{"formula": "orthorhombic Ta2Nb2C2TeS", "sg": "Pmm2, orthorhombic", "case": "1/1 superlattice", "xc": "r²SCAN", "V/N [Å3/atom]": 14.9}
{"formula": "orthorhombic Y3SiGeF", "sg": "Pmm2, orthorhombic", "case": "1/1 superlattice", "xc": "PET-MAD-S 1.6 (machine-learned potential)", "remark": "doubtful: it relaxed to a cell whose proportions differ from the given one's by over 8%", "V/N [Å3/atom]": 23.8}